F on O's site in amorphous In-Ga-Zn oxide (In:Ga:Zn = 2:1:1), at an O site originally bonded to Ga at 1.87 Å, In at 2.10 Å, In at 2.25 Å | DD-PBE0 (remark: a learned potential made the glass; not checked against measurements; one site in one model) | (+/-) level's depth below the conduction band minimum -0.63 eV
amorphous InGaZnO4 surface with an OH density of 6.9 nm⁻², reaction MoO2Cl2 → MoO2Cl* + Cl* at a full inhibitor layer of (dimethylamino)trimethylsilane (bound by SiMe3(NMe2) + H* → SiC3H9* + C2H7N; 3.4 per nm²), less one molecule per cell,, at a gas pressure of 10 Pa, in a 1.16 nm² simulation cell | transition-state theory on rev-vdW-DF2//r²SCAN+rVV10 (remark: not checked against measurements; one patch of a glass that a learned potential made; the slab has a lower form; with estimated vibrations) | log10 of the forward rate per site in s⁻¹ at 400 °C, ignoring the reverse reaction 4.2
c-In2O3, interstitial fluorine, charge 0, spin 1/2, about C1 symmetry, nucleus: In with 6 O at 2.10 to 2.23 Å, 2.11 Å from the atom with the most spin | PBEsol on HSE06 geometries (remark: the isotropic part lacks core polarization) | ¹¹⁵In isotropic hyperfine constant -121 MHz | anisotropic ¹¹⁵In hyperfine interaction constant b (A∥ = a + 2b) -0.88 MHz
amorphous oxide of Ga and Zn in the atomic ratio 1:2, O atom (of those within 4 Å) whose 1s level changes most at interstitial H (charge -1) | LAK on r²SCAN geometries (remark: such values missed their lab check; a learned potential made the glass; some sites include a lasting rearrangement of the glass; most sites probably have a lower form) | unsigned ¹⁷O QCC (C_Q), avg. of 8 sites 4.28 MHz | ¹⁷O NMR quadrupolar coupling magnitude abs(C_Q), lowest of 8 sites 1.23 MHz | largest absolute ¹⁷O quadrupole coupling constant C_Q among 8 sites 6.05 MHz | ¹⁷O C_Q magnitude std. dev. (1σ, 8 sites) 1.89 MHz
gaseous SnMe(NH2), name: amido(methyl)tin | ωB97M-V//ωB97X-D3(BJ) | ΔE_relax (cation, neutral geometry → cation geometry) -0.30 eV | change in anion energy upon geometry optimization from the neutral structure -0.19 eV
an extra Cl atom in amorphous Ta2N, mean over cells, most stable site half filled in equilibrium with ideal Cl2 gas | PBEsol on rescaled r²SCAN geometries (remark: not checked against measurements; the glass itself settled at a site, which makes this unsure; a most stable site has a host atom moved to another place, and a lower one may have been missed; a cell of the glass isn't fully settled; a learned potential made the glass) | decimal logarithm of the gas-phase pressure in bar at 25 °C -20.1 | decimal logarithm of the gas-phase pressure in bar at 100 °C -14.2 | decimal logarithm of the gas-phase pressure in bar at 400 °C -3.9
SiH2Cl2(ads) → SiH2Cl(ads) + Cl(ads) on the Rh(111) surface | harmonic transition-state theory on r²SCAN+rVV10//rev-vdW-DF2 (remark: the same calculation in rev-vdW-DF2 missed its lab check on barriers; it probably has a faster way to split; only an estimate, as no saddle converged; the slab's lower magnetic state isn't used; a reactant or product has no intact minimum) | log10 of the reverse rate constant in s⁻¹ at 300 °C, per site at unit coverages -2.8
w-AlN, arsenic substituting for nitrogen, charge +2, spin 1, about Cs symmetry, nucleus: Al with 3 N at 1.84 to 1.86 Å and 1 As at 2.31 Å, 2.31 Å from the atom with the most spin | HSE06 (remark: the isotropic part lacks core polarization) | smallest-magnitude principal component of A(²⁷Al) -8.16 MHz | ²⁷Al principal hyperfine constant A_ii (middle in magnitude) -11.9 MHz | largest-magnitude principal value of the ²⁷Al hyperfine tensor -12.1 MHz
Σ3 (112) symmetric tilt grain boundary about the [1-10] axis in CsCl-type RuAl, with Si substituting for Ru, GB solute coverage = 4.59 atoms nm⁻² | LAK + Landauer transport (remark: the same calculation in r2SCAN missed its lab check on pure metals' clean boundaries; the solute changed the boundary's structure; may not be converged) | impurity-induced excess boundary resistance (resistance × area) 1.27 fΩ m² | specific resistance 1.97 fΩ m² | mean probability of electron backscattering at the interface 72.9 % | Landauer G/A 0.3698 ×10¹⁵ S/m²
polar orthorhombic HfO2 with Ti substituting for 6.25% of the cations, (111) film, biaxial strain ε = -1%, one Hf30Ti2O64 quasirandom cell, lowest-lying unconstrained +P to −P path found, 32 f.u. | r²SCAN+rVV10 | transition-state cell volume normalised by the number of cation sites 32.76 Å3 | calculated E_g (at the transition state) 3.40 eV
amorphous oxide of In and Zn in the atomic ratio 1:5, O atom (bonded to 4 Zn at 1.94 to 2.15 Å), undefected host, quenched structure no. 1 | HSE06 on r²SCAN geometries (remark: such values missed their lab check; a learned potential made the glass) | ¹⁷O quadrupolar coupling constant C_Q 1.63 MHz
HfO2 (polar orthorhombic Pca2₁) doped with Al on 6.25% of the cation sublattice and charge-balanced by vacancies on 1.56% of O sites, (111) film, -1% biaxial strain, Hf30Al2O63 SQS cell, single domain, axis 1 = long axis, axis 3 ∥ P (fluorite reference) | r²SCAN+rVV10 (remark: not checked against measurements) | piezoelectric stress coefficient e33 -1.62 C/m² | piezoelectric stress coefficient e31 -1.50 C/m² | piezoelectric stress coefficient e32 -1.70 C/m² | piezoelectric stress coefficient e15 -0.25 C/m² | piezoelectric stress coefficient e24 0.79 C/m²